Formula  Case  Theory  Remark  Result
indium vacancy near the interface between Al$_2$O$_3$ and As-terminated In$_{0.5}$Ga$_{0.5}$As(001)  in In$_{0.5}$Ga$_{0.5}$As, 5.4 Å off interface 2, lower face (001) of In$_{0.5}$Ga$_{0.5}$As terminated by As against Al$_2$O$_3$, bonded to 4 As  HSE  one site in one model  net spin moment (charge state 0) 1 μB; shortest distance across the vacancy, As-As (charge state 0) 3.47 Å; largest Hirshfeld spin of one atom, on As (charge state 0) 0.28 μB
near-interface H interstitial at HfO$_2$ on GaAs(110)  1.9 Å into the GaAs from interface 2, the lower (110) face of GaAs against HfO2, bonded to 1 As + 1 Ga at charge +1, bonded to 1 Ga at charge -1  HSE  one site in one model  net spin moment (charge state -1) 0.00 μB; length of the H atom's shortest bond, to Ga (charge state -1) 1.571 Å; intrinsic atomic orbital (IAO) charge of the H atom (charge state -1) -0.14 e
C interstitial (C_i) near the interface, nitrided SiO$_2$ on 4H-SiC polar faces  5.5 Å into the amorphous SiO2 from interface 1, the Si face, (0001), of 4H-SiC against nitrided SiO2, bonded to 1 O + 1 Si at charge +2, bonded to 1 O + 2 Si at charge -1  HSE  one site in one model  net spin moment (charge state 0) 0.00 μB; length of the C atom's shortest bond, to O (charge state 0) 1.215 Å; intrinsic atomic orbital (IAO) charge of the C atom (charge state 0) -0.17 e
an O vacancy near the interface of HfO2/SiO2 on Si0.75Ge0.25(001) strained to Si  0.9 Å into the amorphous SiO2 from interface 1, the upper (001) face of Si0.75Ge0.25 against SiO2, at a site bonded to 2 Si  HSE  one site in one model  net spin moment (charge state 0) 0.00 μB; shortest distance across the vacancy, Si-Si (charge state 0) 2.48 Å
Cl-decorated V_N near the interface between Si$_3$N$_4$ and the polar Al$_{0.25}$Ga$_{0.75}$N surfaces  a-Si$_3$N$_4$, 1.2 Å from interface 1 on metal-polar Al$_{0.25}$Ga$_{0.75}$N(0001)  HSE  one site in one model  net spin moment (charge state +1) 1 μB; length of the Cl atom's shortest bond, to Si (charge state +1) 2.140 Å; intrinsic atomic orbital (IAO) charge of the Cl atom (charge state +1) -0.07 e; largest Hirshfeld spin of one atom, on Si (charge state +1) 0.46 μB
H_i near Al$_2$O$_3$/In-terminated InP(001)  0.5 Å into the amorphous Al2O3 from interface 2, the lower cation-terminated (001) face of InP against Al2O3, bonded to 1 O at charge +1  HSE  one site in one model  net spin moment (charge state +1) 0.00 μB; length of the H atom's shortest bond, to O (charge state +1) 0.955 Å; intrinsic atomic orbital (IAO) charge of the H atom (charge state +1) 0.37 e
O vacancy with added NH near the interface of amorphous Al2O3 on ZnO(11-20)  0.5 Å into the a-Al$_2$O$_3$ from interface 1  HSE  one site in one model; its depth differs with its charge  net spin moment (charge state +2) 0.00 μB
an O vacancy with added Cl near the interface of amorphous HfO2 on amorphous SiO2  2.7 Å into the amorphous HfO2 from interface 1  HSE  one site in one model  net spin moment (charge state -1) 0.00 μB; length of the Cl atom's shortest bond, to Hf (charge state -1) 2.557 Å; intrinsic atomic orbital (IAO) charge of the Cl atom (charge state -1) -0.21 e